First-principles data

We ran HSE06 on rhombohedral Bi3 S6 Y1 in R-3, No. 148 (remark: with a gap too narrow to bar tunnelling) and found that its n-MOSFET drain-induced barrier lowering is 215 mV/V and its n-FET subthreshold swing is 93 mV per decade.